DFT results

With HISS, we obtain for the V_Hf defect in monoclinic HfO₂ (P2₁/c) (μ_tot(q = -3) = 1 μB, μ_tot(q = -4) = 0 μB) (remark: one charge is never the lowest (negative U)) a ΔQ (-3/-4) of 3.58 amu^½ Å and a max. atomic displacement, -3/-4 of 0.24 Å.